{"compound": "K2Cu2ThS4", "space_group": "C2/m", "system": "neutral missing Cu atom (v_{Cu})", "method": "DFT-r2SCAN", "vacancy-induced Δμ_tot [μB]": 0.02}
{"compound": "BiSc3S6", "space_group": "C2/c", "system": "(001) face", "method": "r²SCAN+rVV10", "depth of the valence band maximum below the vacuum level in semilocal DFT [eV]": 5.66, "semilocal EA [eV]": 3.75}
{"compound": "Ta2VB4", "space_group": "Immm", "method": "DFT-PBEsol", "bulk modulus K [GPa]": 298}
{"compound": "Y16CuW7O48", "space_group": "P1", "method": "DFT-r2SCAN", "shear modulus μ [GPa]": 65, "modulus of elasticity [GPa]": 169}